a-HfO₂ (6.7 OH/nm²), phenylphosphonic acid adsorbed, in-plane cell area 1.19 nm² | r²SCAN+rVV10 (remark: one patch of a glass that a learned potential made) | dipole moment change per cell upon adsorption (positive end outward = positive): -0.02 e Å | adsorption-energy ZPE correction: 0.04 eV | entropy of adsorption in the harmonic approximation at 250 °C and 1 bar: -231 J/(mol K)
bare CoSi2(111), ending in a Si-Co-Si trilayer, tetrakis(dimethylamido)hafnium adsorbed, 1.10 nm² cell | r²SCAN+rVV10 | dipole moment change per cell upon adsorption (positive end outward = positive): 1.18 e Å | ΔWF upon adsorption: -2.01 eV | adsorption-energy ZPE correction: 0.26 eV | entropy of adsorption in the harmonic approximation at 250 °C and 1 bar: -325 J/(mol K)
bare Pt(111) surface, HfI4 adsorbed, in-plane cell area 1.07 nm² | r²SCAN+rVV10 (remark: its electronic state is in doubt) | dipole moment change per cell upon adsorption (positive end outward = positive): 0.33 e Å | ΔWF upon adsorption: -0.57 eV | adsorption-energy ZPE correction: 0.01 eV | entropy of adsorption in the harmonic approximation at 250 °C and 1 bar: -192 J/(mol K)
N-MoCl₄* on AlN(0001) (surface Al terminated by 75% NH₂ and 25% NH₃), formed by reaction of MoCl₅ with N-H* and elimination of HCl, H2 adsorbed, in-plane cell area 1.00 nm² | r²SCAN+rVV10 (remark: the polar slab has an unscreened field; the precursor's own reaction is doubtful) | dipole moment change per cell upon adsorption (positive end outward = positive): -0.02 e Å | adsorption-energy ZPE correction: 0.04 eV | entropy of adsorption in the harmonic approximation at 250 °C and 1 bar: -59 J/(mol K)
bare NiSi(010) surface, indexed in Pnma with b as the shortest axis, aniline adsorbed, in-plane cell area 1.13 nm² | r²SCAN+rVV10 (remark: the slab has a lower form) | dipole moment change per cell upon adsorption (positive end outward = positive): 0.70 e Å | ΔWF upon adsorption: -1.11 eV | adsorption-energy ZPE correction: 0.02 eV | entropy of adsorption in the harmonic approximation at 250 °C and 1 bar: -229 J/(mol K)
4H-SiC(0001), with one OH on each top Si atom, MoO2Cl2 adsorbed, 0.98 nm² cell | r²SCAN+rVV10 (remark: on the hexagonally stacked one of this polytype's two terraces) | dipole moment change per cell upon adsorption (positive end outward = positive): 0.17 e Å | adsorption-energy ZPE correction: 0.01 eV | entropy of adsorption in the harmonic approximation at 250 °C and 1 bar: -161 J/(mol K)
methylated amorphous SiO2 (a model of SiOCH), with 2.8 Si-CH3 and 1.4 OH per nm², butanal adsorbed, 1.45 nm² cell | r²SCAN+rVV10 (remark: one patch of a glass that a learned potential made; the slab may have a lower form) | dipole moment change per cell upon adsorption (positive end outward = positive): 0.13 e Å | adsorption-energy ZPE correction: 0.05 eV | entropy of adsorption in the harmonic approximation at 250 °C and 1 bar: -175 J/(mol K)
bare Ru(0001) surface, WCl5 adsorbed, in-plane cell area 1.01 nm² | r²SCAN+rVV10 | dipole moment change per cell upon adsorption (positive end outward = positive): -0.26 e Å | ΔWF upon adsorption: 0.40 eV | adsorption-energy ZPE correction: 0.02 eV | entropy of adsorption in the harmonic approximation at 250 °C and 1 bar: -205 J/(mol K)
a-WO₃ with 4.1 OH/nm² (W native oxide model), (cyclopentadienyl)trimethoxohafnium adsorbed, in-plane cell area 1.46 nm² | r²SCAN+rVV10 (remark: a structure isn't fully relaxed; one patch of a glass that a learned potential made; the adsorbed molecule has a nearly broken bond) | dipole moment change per cell upon adsorption (positive end outward = positive): 0.93 e Å | adsorption-energy ZPE correction: 0.12 eV | entropy of adsorption in the harmonic approximation at 250 °C and 1 bar: -286 J/(mol K)
bare W(110) surface, (dimethylamino)dimethyl(octyl)silane adsorbed, in-plane cell area 1.48 nm² | r²SCAN+rVV10 (remark: crowded by its periodic images) | dipole moment change per cell upon adsorption (positive end outward = positive): 1.18 e Å | ΔWF upon adsorption: -1.43 eV | adsorption-energy ZPE correction: -0.08 eV | entropy of adsorption in the harmonic approximation at 250 °C and 1 bar: -260 J/(mol K)
a-InGaZnO₄ (6.9 OH/nm²), Mo(CO)6 adsorbed, in-plane cell area 1.16 nm² | r²SCAN+rVV10 (remark: one patch of a glass that a learned potential made; the slab has a lower form) | dipole moment change per cell upon adsorption (positive end outward = positive): -0.19 e Å | adsorption-energy ZPE correction: 0.02 eV | entropy of adsorption in the harmonic approximation at 250 °C and 1 bar: -174 J/(mol K)
amorphous Al2O3 with 7.2 OH per nm², carrying the product of O-H* + Ru(tmm)(CO)3 → O-Ru(CO)3(tmm·H)*, H2 adsorbed, 1.11 nm² cell | r²SCAN+rVV10 (remark: one patch of a glass that a learned potential made; the precursor's own reaction is doubtful; the slab has a lower form) | dipole moment change per cell upon adsorption (positive end outward = positive): 0.02 e Å | adsorption-energy ZPE correction: 0.06 eV | entropy of adsorption in the harmonic approximation at 250 °C and 1 bar: -78 J/(mol K)